r2SCAN+rVV10 predicts that the tetragonal HfO$_{2}$(001)/ferroelectric orthorhombic ZrO$_{2}$(100) interface has a work of separation of 3.54 J/m², a shortest distance across of 2.14 Å and an interface dipole of 0.40 eV.
r2SCAN with HSE06 band edges gives the crystalline NbAlN$_{2}$/HfSiO$_{4}$ interface, with 7 O/nm² at the interface (remark: a learned potential made the glass; doubtful) a hole barrier of 3.656 eV.